Task: estimate the r²SCAN+rVV10 result for Ca2Y3O2N2H in #139.
Answer: formation enthalpy -2.1 eV atom⁻¹

Q: What does r²SCAN, averaged at 300 K, over all directions give for Ga(NH2)F2 in #19?
A: The mean hole effective mass mh* is 1.55 mₑ.

Task: estimate the r²SCAN result for the (013) surface of AcIr2Si2 in P21/c.
Answer: vacuum work function 4.0 eV

Q: What does r²SCAN give for the (010) surface plane of NaTlCu12Al16Th2O48 in #65?
A: The surface energy per unit area is 2.2 J m-2.

Q: What does r²SCAN+rVV10 give for GdIn17As6TeSe35 in #1?
A: The G-modulus is 10 GPa and the Young modulus is 26 GPa.

Q: What does r²SCAN give for Al4SiAs2Te in #82?
A: The D_calc is 3.49 g cm⁻³, the energy relative to competing phases is 30 meV/atom and the cohesive energy is 3.78 eV atom⁻¹.

Q: What does r²SCAN give for Rb2MgZn2Si2H12 in #166?
A: The mean atomic volume is 17 A^3/atom.

Q: What does r²SCAN+rVV10 give for TaMoTe3I in #59?
A: The calculated electronic band gap is 0.8 eV.

Q: What does r²SCAN give for Mo2Ir2N in #194?
A: The G-modulus is 181 GPa and the Young modulus is 460 GPa.

Task: estimate the HSE result for Sr2CaSbBO3 in #176.
Answer: calculated electronic band gap 3.0 eV

Q: What does r²SCAN give for the (110) surface plane of MnGa4 in #229 (remark: on (110), nearest to Mn)?
A: The ΔE‡_diss from H2(g) (r²SCAN) is 0.25 eV and the r2SCAN saddle-point energy for H2 dissociation is 0.25 eV.

Task: estimate the HSE result for NaGeON in #33.
Answer: mean atomic volume 13 A^3/atom